rev-vdW-DF2//r2SCAN+rVV10 gives the Ir(111) surface carrying 1.3 adsorbed bromine atoms per nm², with no termination before adsorption (periodic surface cell, 0.76 nm² in area) (remark: r2SCAN+rVV10 missed its lab check on level shifts) a surface work function of 5.29 eV and a work function shift with respect to the unmodified surface of -0.47 eV.

rev-vdW-DF2 predicts that an adlayer of MoCp on Mo(111) (1.55 nm² cell) has a work function for an areal density of 0.6 adsorbates per nm² of 4.02 eV, a layer-averaged Bader charge of the adsorbates at a surface density of 0.6 nm⁻² of -0.09 e, a work function for an areal density of 1.3 adsorbates per nm² of 3.86 eV, a layer-averaged Bader charge of the adsorbates at a surface density of 1.3 nm⁻² of -0.13 e, a work function for an areal density of 1.9 adsorbates per nm² of 3.69 eV and a layer-averaged Bader charge of the adsorbates at a surface density of 1.9 nm⁻² of -0.37 e.

rev-vdW-DF2 gives C2H5* on Al/Ir-terminated IrAl(110) (slab area 1.02 × 10⁻¹⁴ cm² per cell) a work function for an areal density of 6.8 adsorbates per nm² of 4.20 eV, a layer-averaged Bader charge of the adsorbates at a surface density of 6.8 nm⁻² of -0.24 e, a work function for an areal density of 7.8 adsorbates per nm² of 4.36 eV, a layer-averaged Bader charge of the adsorbates at a surface density of 7.8 nm⁻² of -0.23 e, a work function for an areal density of 8.8 adsorbates per nm² of 4.10 eV and a layer-averaged Bader charge of the adsorbates at a surface density of 8.8 nm⁻² of -0.25 e.

r2SCAN+rVV10 predicts that Ru grown pseudomorphically on Re(0001) (θ = 2 ML) has a surface work function of 5.03 eV, a minimum interatomic distance between the first monolayer and substrate Re of 2.66 angstrom, a Bader charge per atom in the first layer of -0.02 e, a top-layer spin magnetic moment per atom (Hirshfeld, absolute value) of 0.00 μ_B and a d-band center of the top layer relative to the Fermi level of -1.46 eV.

rev-vdW-DF2 gives free-standing monolayer 1H-TaS2 with one Ta vacancy (in a periodic sheet of 47 atoms) a work function of 5.86 eV.

r2SCAN+rVV10 predicts that Rh grown pseudomorphically on Ta(100) (θ = 3 ML) has a surface work function of 4.17 eV, a minimum interatomic distance between the first monolayer and substrate Ta of 2.67 angstrom, a Bader charge per atom in the first layer of -0.75 e, a top-layer spin magnetic moment per atom (Hirshfeld, absolute value) of 0.00 μ_B and a d-band center of the top layer relative to the Fermi level of -1.59 eV.

r2SCAN+rVV10 predicts that the coherent Rh/TiC(100) film-substrate system, with Rh strained to the bare substrate (coverage of 1 monolayer) has a surface work function of 3.53 eV, a minimum interatomic distance between the first monolayer and substrate C of 1.91 angstrom, a Bader charge per atom in the first layer of -0.26 e, a top-layer spin magnetic moment per atom (Hirshfeld, absolute value) of 0.00 μ_B and a d-band center of the top layer relative to the Fermi level of -1.47 eV.

r2SCAN meta-GGA gives an unsupported (100) film with a thickness of 1.07 nm, made of copper (#225) (slab of 6 atomic layers, ordered O adlayer (7.8 atoms/nm²) on the top surface) (remark: this method missed its lab check on elements' work functions) an average work function of the top and bottom surfaces of 4.81 eV.

rev-vdW-DF2 predicts that an adlayer of atomic N on Mo/N-terminated β-Mo2N(001) (slab area 1.08 × 10⁻¹⁴ cm² per cell) (remark: the surface itself rearranges) has a work function for an areal density of 9.3 adsorbates per nm² of 6.08 eV and a layer-averaged Bader charge of the adsorbates at a surface density of 9.3 nm⁻² of -1.14 e.

r2SCAN+rVV10 predicts that one Al atom on free-standing graphene with a four-atom hole (one C and its three neighbours) whose 6 rim atoms each carry one H (where it lands, in a periodic sheet of 74 atoms) has a Φ (atom side) of 4.39 eV.

rev-vdW-DF2 predicts that an adlayer of atomic N on Ru(10-15) (1.35 nm² cell) has a work function for an areal density of 8.9 adsorbates per nm² of 5.83 eV, a layer-averaged Bader charge of the adsorbates at a surface density of 8.9 nm⁻² of -0.82 e, a work function for an areal density of 11.8 adsorbates per nm² of 5.92 eV and a layer-averaged Bader charge of the adsorbates at a surface density of 11.8 nm⁻² of -0.80 e.

rev-vdW-DF2 predicts that an adlayer of Cp on Si-terminated CoSi2(111) (1.49 nm² cell) has a work function for an areal density of 0.7 adsorbates per nm² of 4.62 eV, a layer-averaged Bader charge of the adsorbates at a surface density of 0.7 nm⁻² of -0.67 e, a work function for an areal density of 1.3 adsorbates per nm² of 4.28 eV, a layer-averaged Bader charge of the adsorbates at a surface density of 1.3 nm⁻² of -0.72 e, a work function for an areal density of 2.0 adsorbates per nm² of 4.05 eV and a layer-averaged Bader charge of the adsorbates at a surface density of 2.0 nm⁻² of -0.77 e.

r2SCAN+rVV10 gives a full inhibitor layer of acetylacetone (enol) (bound by Hacac → C5H7O2* + H*) on pristine C54-TiSi2(001) (1.57 nm² surface unit cell, packing density 2.6 molecules/nm²) (remark: the slab has a lower form) a work function (WF) of 2.82 eV.

rev-vdW-DF2 gives an adlayer of atomic F on Ni(111) (0.85 nm² cell) a work function for an areal density of 16.5 adsorbates per nm² of 7.77 eV, a layer-averaged Bader charge of the adsorbates at a surface density of 16.5 nm⁻² of -0.57 e, a work function for an areal density of 18.9 adsorbates per nm² of 7.96 eV and a layer-averaged Bader charge of the adsorbates at a surface density of 18.9 nm⁻² of -0.56 e.

rev-vdW-DF2 predicts that OH* on Al/Ni-terminated NiAl(110) (slab area 0.94 × 10⁻¹⁴ cm² per cell) (remark: the surface itself rearranges; lies above a mixture of thinner and denser layers in rev-vdW-DF2) has a work function for an areal density of 10.7 adsorbates per nm² of 2.64 eV and a layer-averaged Bader charge of the adsorbates at a surface density of 10.7 nm⁻² of -0.86 e.

r2SCAN+rVV10 predicts that Ti grown pseudomorphically on Au(110) (θ = 2 ML) has a surface work function of 3.50 eV, a minimum interatomic distance between the first monolayer and substrate Au of 2.78 angstrom, a Bader charge per atom in the first layer of 0.76 e, a top-layer spin magnetic moment per atom (Hirshfeld, absolute value) of 1.71 μ_B and a d-band center of the top layer relative to the Fermi level of 1.08 eV.

r2SCAN+rVV10 gives Co grown pseudomorphically on Ni(100) (θ = 2 ML) a surface work function of 4.52 eV, a minimum interatomic distance between the first monolayer and substrate Ni of 2.47 angstrom, a Bader charge per atom in the first layer of 0.07 e, a top-layer spin magnetic moment per atom (Hirshfeld, absolute value) of 1.95 μ_B and a d-band center of the top layer relative to the Fermi level of -1.79 eV.

rev-vdW-DF2 gives atomic oxygen adsorbed as a layer on Pt(111) (slab area 1.29 × 10⁻¹⁴ cm² per cell) a work function for an areal density of 0.8 adsorbates per nm² of 5.97 eV, a layer-averaged Bader charge of the adsorbates at a surface density of 0.8 nm⁻² of -0.70 e, a work function for an areal density of 2.3 adsorbates per nm² of 6.02 eV, a layer-averaged Bader charge of the adsorbates at a surface density of 2.3 nm⁻² of -0.69 e, a work function for an areal density of 4.7 adsorbates per nm² of 6.14 eV and a layer-averaged Bader charge of the adsorbates at a surface density of 4.7 nm⁻² of -0.69 e.

rev-vdW-DF2 gives NH* on N/Ti-terminated TiN(100) (slab area 1.07 × 10⁻¹⁴ cm² per cell) a work function for an areal density of 0.9 adsorbates per nm² of 3.57 eV, a layer-averaged Bader charge of the adsorbates at a surface density of 0.9 nm⁻² of -0.84 e, a work function for an areal density of 3.7 adsorbates per nm² of 4.47 eV and a layer-averaged Bader charge of the adsorbates at a surface density of 3.7 nm⁻² of -0.78 e.

rev-vdW-DF2//r2SCAN+rVV10 predicts that initially bare Ag(111), after adsorbing 3.5 Cl per nm² (0.86 nm² cell) (remark: r2SCAN+rVV10 missed its lab check on level shifts) has a surface work function of 5.66 eV and a work function shift with respect to the unmodified surface of 0.92 eV.

rev-vdW-DF2 gives CH-covered Si-terminated MnP-type RhSi(011) (cell setting b < a < c) (slab area 1.58 × 10⁻¹⁴ cm² per cell) (remark: the surface itself rearranges) a work function for an areal density of 12.0 adsorbates per nm² of 4.22 eV, a layer-averaged Bader charge of the adsorbates at a surface density of 12.0 nm⁻² of -1.26 e, a work function for an areal density of 12.6 adsorbates per nm² of 4.14 eV and a layer-averaged Bader charge of the adsorbates at a surface density of 12.6 nm⁻² of -1.21 e.

rev-vdW-DF2 predicts that CO(ads) on θ-phase CuAl2(001), Al termination (slab area 1.46 × 10⁻¹⁴ cm² per cell) (remark: the surface itself rearranges; at best metastable in rev-vdW-DF2; lies above a mixture of thinner and denser layers in rev-vdW-DF2) has a work function for an areal density of 8.2 adsorbates per nm² of 4.26 eV and a work function for an areal density of 13.7 adsorbates per nm² of 5.04 eV.

r2SCAN+rVV10 predicts that pseudomorphic Zn on bare ZrN(100) (2 monolayers) has a surface work function of 4.16 eV, a minimum interatomic distance between the first monolayer and substrate N of 2.17 angstrom, a Bader charge per atom in the first layer of 0.06 e and a top-layer spin magnetic moment per atom (Hirshfeld, absolute value) of 0.00 μ_B.

rev-vdW-DF2 predicts that CH3C* on Si-terminated tetragonal MoSi2(112) (slab area 1.24 × 10⁻¹⁴ cm² per cell) (remark: lies above a mixture of thinner and denser layers in rev-vdW-DF2) has a work function for an areal density of 4.0 adsorbates per nm² of 3.98 eV and a layer-averaged Bader charge of the adsorbates at a surface density of 4.0 nm⁻² of -1.65 e.

rev-vdW-DF2 gives an adlayer of EtCp on Si-terminated IrSi(011) (axes b < a < c) (slab area 1.57 × 10⁻¹⁴ cm² per cell) a work function for an areal density of 5.1 adsorbates per nm² of 4.24 eV and a layer-averaged Bader charge of the adsorbates at a surface density of 5.1 nm⁻² of -0.60 e.

r2SCAN meta-GGA predicts that an unsupported (0001) film with a thickness of 1.75 nm, made of molybdenum phosphide (#187) (11 atomic planes, top and bottom surfaces terminated by molybdenum) (remark: this method missed its lab check on elements' work functions) has a Φ of 4.11 eV.

RPBE on rescaled r2SCAN geometries gives a free-standing 0.72 nm thick (010) film of PtSi (Pnma) (4 atomic layers) (remark: this method missed its lab check on elements' work functions) a Φ of 4.76 eV.

rev-vdW-DF2//r2SCAN+rVV10 gives the Al(111) surface carrying 3.6 adsorbed sulfur atoms per nm², with no termination before adsorption (periodic surface cell, 0.83 nm² in area) (remark: r2SCAN+rVV10 missed its lab check on level shifts) a surface work function of 4.65 eV and a work function shift with respect to the unmodified surface of 0.41 eV.

r2SCAN+rVV10 predicts that Br adsorbed on clean RuAl(110), coverage 12.0 nm⁻² (periodic surface cell, 1.00 nm² in area) (remark: a rebuilt layer, which a real surface needn't reach; r2SCAN+rVV10's magnetism here may be an artefact; this method missed its lab check on level shifts) has a surface work function of 6.41 eV and a work function shift with respect to the unmodified surface of 1.58 eV.

r2SCAN+rVV10 gives Pt grown pseudomorphically on Au(110) (θ = 3 ML) (remark: two layers have merged into one denser, buckled layer) a surface work function of 5.72 eV, a minimum interatomic distance between the first monolayer and substrate Au of 2.77 angstrom, a Bader charge per atom in the first layer of -0.04 e, a top-layer spin magnetic moment per atom (Hirshfeld, absolute value) of 0.00 μ_B and a d-band center of the top layer relative to the Fermi level of -2.41 eV.

PBEsol on rescaled r2SCAN geometries gives an unsupported (11-20) film with a thickness of 0.41 nm, made of osmium (#194) (3-atomic-layer-thick film) (remark: this method missed its lab check on elements' work functions) a Φ of 4.84 eV.

RPBE on rescaled r2SCAN geometries gives a freestanding [111]-oriented nanowire, 0.42 nm in diameter, of Mo3Al (#223) (8 atoms per unit cell, composition Al2Mo6) (remark: this method missed its lab check on elements' work functions; partly reconstructed from the ideal cut) a Φ of 3.71 eV.